DFT results

Compound, Space group, System, Method, Calculated E_gap [eV]
Sc2H3P3O9, P63/m, +1.2% biaxial strain in the (0001) plane, PBEsol, 4.57
RbYCr2O6, P4/mmm, -3.6% uniaxial strain along [100], HSEsol, 0.00